Calculated properties

Formula	Space group	Functional	Remark	net spin moment [Bohr magnetons per atom]
Mg3HfO5	P63/mmc	r2SCAN meta-GGA	-	0.0
F9 Mo1 Se1	P6₃	r2SCAN+U+rVV10	the magnetic order is undecided	0.1
Cu2 V1 Zn1	Imm2	r2SCAN meta-GGA	-	0.0
BaHfTe2	Pm	r2SCAN meta-GGA	-	0.0
Cu3 W1	P-3m1	r2SCAN meta-GGA	-	0.0
Al1 Ga2 Mn2 Si1	Pmm2	r2SCAN meta-GGA	the magnetic order is undecided	0.0
Cs3Bi2CuS5	P2/c	r2SCANh	-	0.0
As2 Nb3 Rh2	P2₁/m	r2SCAN+rVV10	-	0.0
O3 Pd1 Sr2	Immm	r2SCAN+rVV10	-	0.0
B19 TiNi	Pmma	r2SCAN meta-GGA	-	0.0
Al3 Ni2 Pa1	P6/mmm	r2SCAN meta-GGA	-	0.0
Cu2 O5 Sn1	P1	r2SCAN+rVV10	-	0.0
MnFe2F8	Cmmm	HSE06 hybrid DFT	-	0.0
Mg2Ga2O5	P21/m	r2SCAN meta-GGA	-	0.0
Sc2 Se5 Sn1	C2/m	r2SCAN+rVV10	-	0.0
Mn7 Pd9	I4/mmm	r2SCAN meta-GGA	-	0.3